1. HfO2(-111) (monoclinic, hydroxylated, 2.3 terminal OH nm⁻² + 2.3 bridging OH nm⁻²), C atom (in C12H15HfO; bonded to 3 H and C; one of 2 alike) of the adsorbed product of the step O-Hf(MeCp)2(OMe)* + H2O → O-Hf(MeCp)2(OH)* + MeOH (earlier: Hf(MeCp)2Me(OMe) binds at O-H and loses Me as CH4), surface concentration Γ = 0.76 nm⁻²: HSE06 ΔSCF on r2SCAN+rVV10 geometries (remark: not checked against measurements; the product may have lower forms) core-level C 1s binding-energy shift (relative to C bonded to 3 H and C in gaseous Hf(MeCp)2Me(OMe)) -0.13 eV
2. clean (-111) face of ZrO2 in the monoclinic phase, C atom (bonded to O and 2 C, and to O of the surface) of intact adsorbed acetone, surface concentration Γ = 0.75 nm⁻²: PBEsol ΔSCF on r2SCAN+rVV10 geometries (remark: not checked against measurements; a bond of the surface opens) core-level C 1s binding-energy shift (relative to C bonded to O and 2 C in gaseous acetone) -1.11 eV
3. (2×2) adatom and rest-atom reconstruction of bare Si(111), C atom (bonded to 2 O and C, and to Si of the surface) of intact adsorbed acetic acid, surface concentration Γ = 0.65 nm⁻²: PBEsol ΔSCF on r2SCAN+rVV10 geometries (remark: not checked against measurements; the real surface's full reconstruction is left out; at best metastable, as a reacted form is lower; a bond of the surface opens) core-level C 1s binding-energy shift (relative to C bonded to 2 O and C in gaseous AcOH) -3.20 eV
4. (2×2)-O_fcc/Ir(111) at θ_O = 0.25, C atom (in C4H11NSi; bonded to 3 H and C; one of 2 alike) of reacted SiH3(NEt2) (split into C4H11NSi (on Ir and O), OH (with O from the slab, with no bond to the surface) and H (on Ir)), surface concentration Γ = 0.98 nm⁻²: PBEsol ΔSCF on r2SCAN+rVV10 geometries (remark: not checked against measurements; other products may be lower; the hole is probably overscreened in this small cell) core-level C 1s binding-energy shift (relative to C bonded to 3 H and C in gaseous SiH3(NEt2), after adding the adsorbate-free surface's work function) -0.15 eV
5. a-Al2O3 (7.2 F/nm²), C atom (bonded to 3 H and C) of intact adsorbed Pt(MeCp)Me3, surface concentration Γ = 0.90 nm⁻²: r2SCAN ΔSCF on r2SCAN+rVV10 geometries (remark: not checked against measurements; one small patch, and a learned potential made the glass; the surface is metastable, as it has a lower form) core-level C 1s binding-energy shift (relative to C bonded to 3 H and C in gaseous Pt(MeCp)Me3) 0.19 eV, initial-state part of the C 1s shift (relative to C bonded to 3 H and C in gaseous Pt(MeCp)Me3) 1.00 eV, final-state (screening) part of the C 1s shift (relative to C bonded to 3 H and C in gaseous Pt(MeCp)Me3) -0.81 eV
6. α-cristobalite SiO2(101) with 4.9 single silanols per nm², C atom (in C8H12Ir; bonded to H, 2 C and Ir; one of 4 alike) of the adsorbed product of the step O-H* + Ir(EtCp)(cod) → O-Ir(cod)* + EtCpH (cod = 1,5-cyclooctadiene), coverage 0.61 per nm²: HSE06 ΔSCF on r2SCAN+rVV10 geometries (remark: not checked against measurements; the product may have lower forms) core-level C 1s binding-energy shift (relative to C bonded to H, 2 C and Ir in gaseous Ir(EtCp)(cod), C-C 1.42 to 1.44 Å, C-Ir 2.28 Å) -0.02 eV
7. SiO2 on (11-20) 4H-SiC, C atom (bonded to 4 Si at 1.85 to 1.94 Å; 2.9 Å from the defect's centre; 0.7 Å into the 4H-SiC from the interface) at an O vacancy (charge 0; 2.2 Å into the amorphous SiO2 from the interface) in a stack: r2SCAN ΔSCF on HSE06 geometries (remark: atoms' shifts narrowly missed their lab check; one small model of the interface) core-level C 1s binding-energy shift (relative to the same atom without the defect) -0.02 eV
8. bare AlN(10-10), C atom (bonded to 3 H and Si; one of 6 alike) of intact adsorbed SiMe3(NHSiMe3), coverage 0.59 per nm²: HSE06 ΔSCF on r2SCAN+rVV10 geometries (remark: not checked against measurements; at best metastable, as a reacted form is lower) core-level C 1s binding-energy shift (relative to C bonded to 3 H and Si in gaseous SiMe3(NHSiMe3)) 0.54 eV
9. monoclinic gallium(III) oxide, complex of a carbon substitutional on oxygen and a hafnium substitutional on gallium, charge -1, on the Ga site with 6 O at 1.94 to 2.08 Å and the O site with 4 Ga at 1.87 to 2.08 Å, atom: C with 3 Ga at 1.86 to 1.97 Å and 1 Hf at 2.10 Å, part of the defect: HSE06 ΔSCF on r2SCAN geometries (remark: such values missed their lab check) core-level C 1s binding-energy shift (relative to interstitial C at charge +4) -12.28 eV
10. β-Si3N4(0001) with 6.0 NH2 and 6.0 NH per nm², C atom (in C3NiO3; bonded to O and Ni; one of 3 alike) of the adsorbed product of the step Ni(CO)4 → Ni(CO)3* + CO, coverage 0.67 per nm²: PBEsol ΔSCF on r2SCAN+rVV10 geometries (remark: not checked against measurements; the product may have lower forms; less sure, as electrons probably drifted into a level that the hole pulls down) core-level C 1s binding-energy shift (relative to C bonded to O and Ni in gaseous Ni(CO)4) -2.86 eV
11. clean Mo(110), C atom (bonded to H and 2 C, and to 3 Mo of the surface) of intact adsorbed MgCp2, surface concentration Γ = 0.89 nm⁻²: r2SCAN ΔSCF on r2SCAN+rVV10 geometries (remark: not checked against measurements; partly dissociated, with a bond stretched by over 18%) core-level C 1s binding-energy shift (relative to C bonded to H, 2 C and Mg in gaseous MgCp2, after adding the adsorbate-free surface's work function) -0.39 eV, initial-state part of the C 1s shift (relative to C bonded to H, 2 C and Mg in gaseous MgCp2, after adding the adsorbate-free surface's work function) 2.43 eV, final-state (screening) part of the C 1s shift (relative to C bonded to H, 2 C and Mg in gaseous MgCp2, after adding the adsorbate-free surface's work function) -2.82 eV
12. clean Co(0001), C atom (bonded to 2 H and 2 C; one of 2 alike) of intact adsorbed BuSH, surface concentration Γ = 1.19 nm⁻²: r2SCAN ΔSCF on r2SCAN+rVV10 geometries (remark: not checked against measurements; at best metastable, as a reacted form is lower; the hole is probably overscreened in this small cell) core-level C 1s binding-energy shift (relative to C bonded to 2 H and 2 C in gaseous BuSH, the lower in binding energy of 2 such, after adding the adsorbate-free surface's work function) -0.60 eV, initial-state part of the C 1s shift (relative to C bonded to 2 H and 2 C in gaseous BuSH, the lower in binding energy of 2 such, after adding the adsorbate-free surface's work function) 1.05 eV, final-state (screening) part of the C 1s shift (relative to C bonded to 2 H and 2 C in gaseous BuSH, the lower in binding energy of 2 such, after adding the adsorbate-free surface's work function) -1.65 eV
13. clean Ru(0001), C atom (bonded to H and 2 C, and to 2 Ru of the surface) of intact adsorbed (benzene)(1,3-cyclohexadiene)ruthenium, surface concentration Γ = 0.99 nm⁻²: RPBE ΔSCF on r2SCAN+rVV10 geometries (remark: not checked against measurements; partly dissociated, with a bond stretched by over 18%) core-level C 1s binding-energy shift (relative to C bonded to H, 2 C and Ru in gaseous Ru(C6H6)(chd), a mean over 6 such atoms, after adding the adsorbate-free surface's work function) -0.81 eV
14. clean (001)-oriented C54 TiSi2 surface, C atom (bonded to 3 H and F) of intact adsorbed CH3F, surface concentration Γ = 0.64 nm⁻²: RPBE ΔSCF on r2SCAN+rVV10 geometries (remark: not checked against measurements; the thin slab distorts; the surface is metastable, as it has a lower form) core-level C 1s binding-energy shift (relative to C bonded to 3 H and F in gaseous CH3F, after adding the adsorbate-free surface's work function) -2.47 eV
15. pristine NiSi(010) in the Pnma setting with b as the smallest lattice parameter, C atom (bonded to H, O and 2 C; one of 4 alike) of intact adsorbed Ti(OiPr)4, surface concentration Γ = 0.44 nm⁻²: PBEsol ΔSCF on r2SCAN+rVV10 geometries (remark: not checked against measurements; the thin slab distorts; the surface is metastable, as it has a lower form; partly dissociated, with a bond stretched by over 18%) core-level C 1s binding-energy shift (relative to C bonded to H, O and 2 C in gaseous Ti(OiPr)4, after adding the adsorbate-free surface's work function) -0.40 eV
16. clean TiN(100) surface, C atom (bonded to H and 2 C, and to Ti of the surface; C-C 1.36 to 1.48 Å, C-surface Ti 2.74 Å; one of 2 alike) of intact adsorbed pyridine, surface concentration Γ = 0.86 nm⁻²: RPBE ΔSCF on r2SCAN+rVV10 geometries (remark: not checked against measurements) core-level C 1s binding-energy shift (relative to C bonded to H and 2 C in gaseous pyridine, the lower in binding energy of 2 such, after adding the adsorbate-free surface's work function) -3.61 eV
17. hydroxyl-terminated wurtzite ZnO(0001) with bridging OH at a surface density of 5.6 nm⁻², C atom (in C5H15N2Sn; bonded to 3 H and N; one of 4 alike) of the adsorbed product of the step O-H* + SnMe(NMe2)3 → O-SnMe(NMe2)2* + HNMe2, surface concentration Γ = 0.92 nm⁻²: HSE06 ΔSCF on r2SCAN+rVV10 geometries (remark: not checked against measurements; the slab has an unscreened polarization field; the product may have lower forms) core-level C 1s binding-energy shift (relative to C bonded to 3 H and N in gaseous SnMe(NMe2)3) -1.93 eV
18. clean Rh(111), C atom (bonded to H, 2 C and Co, and to Rh of the surface) of intact adsorbed CoCp2, surface concentration Γ = 1.01 nm⁻²: PBEsol ΔSCF on r2SCAN+rVV10 geometries (remark: not checked against measurements; partly dissociated, with a bond stretched by over 18%; includes a rearrangement of the slab) core-level C 1s binding-energy shift (relative to C bonded to 4 H in gaseous CH4, after adding the adsorbate-free surface's work function) -1.07 eV
19. clean Pt(111), C atom (bonded to H and 2 O) of intact adsorbed HCOOH, surface concentration Γ = 0.94 nm⁻²: r2SCAN ΔSCF on r2SCAN+rVV10 geometries (remark: not checked against measurements) core-level C 1s binding-energy shift (relative to C bonded to H and 2 O in gaseous HCOOH, after adding the adsorbate-free surface's work function) -2.34 eV, initial-state part of the C 1s shift (relative to C bonded to H and 2 O in gaseous HCOOH, after adding the adsorbate-free surface's work function) 1.63 eV, final-state (screening) part of the C 1s shift (relative to C bonded to H and 2 O in gaseous HCOOH, after adding the adsorbate-free surface's work function) -3.97 eV
20. pristine (101) facet of anatase TiO2, C atom (bonded to H and 2 C) of intact adsorbed pyrrole, surface concentration Γ = 0.86 nm⁻²: PBEsol ΔSCF on r2SCAN+rVV10 geometries (remark: not checked against measurements) core-level C 1s binding-energy shift (relative to C bonded to H and 2 C in gaseous pyrrole) -0.48 eV
21. clean W(110), C atom (bonded to H, O and C, and to 2 W of the surface) of intact adsorbed butanal, surface concentration Γ = 0.88 nm⁻²: RPBE ΔSCF on r2SCAN+rVV10 geometries (remark: not checked against measurements) core-level C 1s binding-energy shift (relative to C bonded to H, O and C in gaseous butanal, after adding the adsorbate-free surface's work function) -2.99 eV
22. bare RuAl(110), C atom (bonded to H and 2 C, and to Ru of the surface; one of 4 alike) of intact adsorbed (benzene)(1,3-cyclohexadiene)ruthenium, coverage 1.00 per nm²: r2SCAN ΔSCF on r2SCAN+rVV10 geometries (remark: not checked against measurements; partly dissociated, with a bond stretched by over 18%; at best metastable, as a reacted form is lower) core-level C 1s binding-energy shift (relative to C bonded to H, 2 C and Ru in gaseous Ru(C6H6)(chd), a weighted mean over 8 such atoms, after adding the adsorbate-free surface's work function) -1.19 eV, initial-state part of the C 1s shift (relative to C bonded to H, 2 C and Ru in gaseous Ru(C6H6)(chd), a weighted mean over 8 such atoms, after adding the adsorbate-free surface's work function) 1.13 eV, final-state (screening) part of the C 1s shift (relative to C bonded to H, 2 C and Ru in gaseous Ru(C6H6)(chd), a weighted mean over 8 such atoms, after adding the adsorbate-free surface's work function) -2.32 eV
23. clean Cu(111), C atom (in C4FeO4; bonded to O and Fe, and to Cu of the surface; one of 2 alike) of reacted Fe(CO)5 (split into C4FeO4 (on Cu) and CO (on Cu)), surface concentration Γ = 1.14 nm⁻²: RPBE ΔSCF on r2SCAN+rVV10 geometries (remark: not checked against measurements; other products may be lower) core-level C 1s binding-energy shift (relative to C bonded to O and Fe in gaseous Fe(CO)5, a mean over 5 such atoms, after adding the adsorbate-free surface's work function) -3.31 eV
24. Si0.5Ge0.5(100)-2×1 with 1 ML of H (one on every dimer atom), C atom (in C4H9O; bonded to O and 3 C) of reacted tBuOH (split into C4H9O (on Si) and H (on Ge)), surface concentration Γ = 0.82 nm⁻²: PBEsol ΔSCF on r2SCAN+rVV10 geometries (remark: not checked against measurements; one random arrangement of the alloy; other products may be lower) core-level C 1s binding-energy shift (relative to C bonded to O and 3 C in gaseous tBuOH) -0.92 eV